Q: What does r2SCAN+rVV10 give for Sb₂S₂Se in #166 (ε_biax = -1.5% in the (0001) plane)?
A: The ⟨σ∥⟩ (tension positive) is -1.703 GPa.

Task: estimate the HSEsol result for Ti2GaS in R3m.
Answer: calculated band gap 0.00 eV

Q: What does SG4 give for Sc2ZnGa in P4/mmm?
A: The incompressibility is 85 GPa.

Q: What does PET-OMat-S (machine-learned potential) give for CaVPt₂Sn in #119?
A: The mean atomic volume is 20.8 Å³/atom.

Q: What does DFT (LDA) give for HgZn₄STe₄ in #160?
A: The mean atomic volume is 27.3 Å³/atom.

Q: What does DFT (LDA) give for ScGe₂InSeS₄ in #8 (remark: doubtful: the gap is so narrow that the bands may be crossed or inverted)?
A: The calculated Eg (direct) is 0.970 eV.

Task: estimate the TPSS result for VTe₂ in #187 (remark: doubtful: it includes the strain energy of another functional's geometry).
Answer: formation energy from the elements -0.31 eV/atom

Q: What does hybrid DFT (HSE06) give for Ta₄Au in #69?
A: The mean atomic volume is 17.9 Å³/atom.

Q: What does optB88-vdW give for KH₂I in #59?
A: The mean atomic volume is 28.0 Å³/atom.

Q: What does DFT-PBEsol give for ZnCd₅O₆ in #157?
A: The mean atomic volume is 15.3 Å³/atom.

Task: estimate the vdW-DF-C09 result for rock-salt CdS in Fm-3m (remark: doubtful: the gap is so narrow that the bands may be crossed or inverted).
Answer: calculated Eg (direct) 1.833 eV
Experimentally, CdS (wurtzite, P63mc) has a band gap of 2.42 eV (at Γ).

Task: estimate the DFT (LDA) result for Ca3BN3 in P4/mmm.
Answer: lowest Γ-point phonon frequency excluding acoustic modes (imaginary reported as negative) 109.0 cm-1

Task: estimate the DFT-PBEsol result for RaSrSTe in #160 (uniaxial strain ∥ [0001]: +2%).
Answer: lowest Γ-point phonon frequency excluding acoustic modes (imaginary reported as negative) 65.79 cm-1, average ε∞ 5.687, zero-frequency electronic refractive index (directional average) 2.385 and birefringence (ne − no) 0.007

Task: estimate the SevenNet-l3i5 (machine-learned potential) result for YAu₂Zn₃ in #191.
Answer: modulus of rigidity (Hill average) 26.25 GPa, VRH Young's modulus 72.33 GPa, C11 131.6 GPa, C12 77.14 GPa, C13 79.08 GPa and C33 155.5 GPa

Q: What does DFT (r2SCAN) give for Ga₂AsSb in #156 (uniaxial strain ∥ [112̄0]: +1.2%) (remark: without LO-TO splitting)?
A: The top zone-centre optical mode is 255 cm-1.

Q: What does DFT (r2SCAN) give for BaZn₂Ge₂ in #69 (remark: doubtful)?
A: The directionally averaged bare plasma frequency is 3.312 eV.